According to DFT-r2SCAN, the (11-20) face of Mn<sub>4</sub>AlC<sub>2</sub>As (space group P-6m2) (4.4-Å-thick slab) (remark: doubtful: the cells may be in different spin or electronic states, so their differences needn't come from the stated change) has a net moment of 1.3 μB per atom.
According to DFT-r2SCAN, RhCo<sub>2</sub>NiAg<sub>2</sub> intermetallic (space group P1) has a net moment of 0.9 μB per atom.
At the DFT-PBEsol level, Ba2MnNiAs2N (space group P1) shows a net moment of 0.2 μB per atom.
According to DFT-r2SCAN, Ti<sub>5</sub>Mn<sub>4</sub>Ru intermetallic (space group P4/mmm) (remark: doubtful) has a net moment of 0.3 μB per atom.
According to DFT-r2SCAN, K<sub>2</sub>MnCl<sub>4</sub>Br<sub>2</sub> (space group I4/mmm) has a net moment of 0.3 μB per atom.
According to DFT-r2SCAN, a (101)-oriented film of Ti<sub>3</sub>MoCo<sub>2</sub> intermetallic (~9 Å slab cut parallel to {310} of the cubic parent structure, with Rh occupying the outermost Co sites) has a net moment of 0.3 μB per atom.
At the DFT-HSE06 level, the (001) face of FeVO<sub>4</sub>-IV (4.8-Å-thick slab) (remark: not the ground state) shows a net moment of 0.8 μB per atom.
According to DFT-HSE06, the (11-20) surface of YVN2 (space group P63/mmc) (7.7 Å film) (remark: doubtful) has a net moment of 0.1 μB per atom.
According to DFT-HSE06, FeCo<sub>2</sub>Ni<sub>2</sub> intermetallic (space group I4mm) has a net moment of 1.6 μB per atom.
According to AM05, Ta<sub>5</sub>VPt<sub>2</sub> intermetallic (space group P-4m2) has a net moment of 0.0 μB per atom.
At the HSEsol level, the magnesium chromium oxide Mg<sub>2</sub>Cr<sub>2</sub>O<sub>7</sub> (space group C2/m) shows a net moment of 0.2 μB per atom.
At the DFT-PBEsol level, the (100) surface of NdSeF (space group P4/nmm) (4.0 Å film) shows a net moment of 1.0 μB per atom.
At the BEEF-vdW level, the (001) face of cesium ruthenium oxide Cs<sub>4</sub>RuO<sub>4</sub> (space group I4/m) (11.8-Å-thick slab) (remark: not the ground state) shows a net moment of 0.2 μB per atom.
At the DFT-r2SCAN level, the (10-10) face of titanium manganese oxide TiMn<sub>2</sub>O<sub>6</sub> (space group P-31m) (12.4-Å-thick slab) (remark: not the ground state) shows a net moment of 0.7 μB per atom.
At the DFT-HSE06 level, VH<sub>4</sub>O<sub>2</sub>ICl (space group Cm) (remark: not the ground state) shows a net moment of 0.3 μB per atom.
At the DFT-HSE06 level, SrNi2F6 (space group P-31m) shows a net moment of 0.4 μB per atom.
At the r2SCAN+rVV10 level, the (0001) surface of Ba3MnN3 (space group P63/m) (5.4 Å film) shows a net moment of 0.1 μB per atom.
According to DFT-PBEsol, the (100) face of Fe<sub>4</sub>CoPt<sub>3</sub> intermetallic (space group I4/mmm) (7.5-Å-thick slab) has a net moment of 1.8 μB per atom.
At the DFT-r2SCAN level, the gadolinium vanadium oxide GdVO<sub>4</sub> (space group I4<sub>1</sub>/a) shows a net moment of 1.2 μB per atom.
According to DFT-PBEsol, a (010)-oriented film of manganese silver aluminum sulfide Mn<sub>2</sub>Ag<sub>2</sub>AlS<sub>6</sub> (thickness ≈ 10 Å, indices referred to the ordered cell) has a net moment of 0.6 μB per atom.
According to DFT-PBEsol, the (100) face of uranium bismuth telluride UBiTe (space group P4/nmm) (6.5-Å-thick slab) has a net moment of 0.8 μB per atom.
At the DFT-r2SCAN level, the (100) face of calcium iron oxide CaFeO<sub>3</sub> (space group Pnma) (10.5-Å-thick slab) shows a net moment of 0.8 μB per atom.
According to r2SCAN+D3(BJ), an isolated sheet of CrSiTe<sub>3</sub> (space group R-3) (layer number N = 1) has a net moment of 0.6 μB per atom.
At the DFT-HSE06 level, BaCoS<sub>2</sub>O<sub>8</sub> (space group C2/m) shows a net moment of 0.2 μB per atom.
According to DFT-r2SCAN, the (100) surface of Co2Pd2Ni5 (space group C2/m) (20.5 Å film) has a net moment of 0.9 μB per atom.
According to rev-vdW-DF2, the (001) face of alpha-Sr<sub>2</sub>VO<sub>4</sub> (space group I4/mmm) (12.6-Å-thick slab) (remark: doubtful: differences from other cells or methods may come from unequal k-meshes, smearings or other settings) has a net moment of 0.1 μB per atom.
At the TM level, fergusonite TbNbO<sub>4</sub> shows a net moment of 1.0 μB per atom.
According to mBEEF, the (110) face of nickel aluminum sulfide NiAlS<sub>2</sub> (space group I-42d) (3.7-Å-thick slab) has a net moment of 0.2 μB per atom.
According to DFT-r2SCAN, the molybdenum iron sulfide Mo<sub>3</sub>FeS<sub>4</sub> (space group P-1) has a net moment of 0.5 μB per atom.
According to optPBE-vdW, the (100) face of WCo<sub>3</sub> intermetallic (space group I4/mmm) (8.9-Å-thick slab) has a net moment of 0.3 μB per atom.
At the r2SCAN+rVV10 level, the (110) surface of MnRuIrGe (space group F-43m) (6.3 Å film) shows a net moment of 0.9 μB per atom.
At the DFT-r2SCAN level, TiCo intermetallic (space group P4/mmm) shows a net moment of 0.4 μB per atom.